| compound | space group | method | G [GPa] | E-modulus [GPa] |
|---|---|---|---|---|
| Sc3SbTe3 | I4132 | r2SCAN+rVV10 | 32 | 79 |
| NbIrSi | Pnma | DFT (r2SCAN) | 134 | 343 |
| CoNi7Si8 | Pm | DFT (r2SCAN) | 91 | 236 |
| orthorhombic Cu2GeSe3 | Imm2 | DFT (r2SCAN) | 29 | 76 |
| chalcopyrite NaPN2 | I-42d | r2SCAN+rVV10 | 92 | 228 |
| Mg3WO6 | R-3 | r2SCAN+U | 73 | 187 |
| Sr3ScCrO6 | R-3c | DFT (r2SCAN) | 74 | 186 |
| Ni8Co3Ge(PO4)8 | P1 | r2SCAN+U | 48 | 124 |
| CuScSnS3 | Cmc2_1 | r2SCAN+rVV10 | 35 | 84 |
| Nb11Ga4 | P2/m | DFT (r2SCAN) | 75 | 196 |
| Rb2AgAu3I8 | C2/c | r2SCAN+rVV10 | 7 | 19 |
| kagome Fe3Sn2 | R-3m | DFT (r2SCAN) | 42 | 108 |
| Os3PtAl4 | Pmmm | DFT (r2SCAN) | 123 | 316 |
| Gd3Al | Pm-3m | DFT (r2SCAN) | 33 | 82 |
| Ba3MoN3 | R-3 | DFT (r2SCAN) | 28 | 71 |
| ilmenite-type ZnMnO3 | - | DFT (r2SCAN) | 63 | 172 |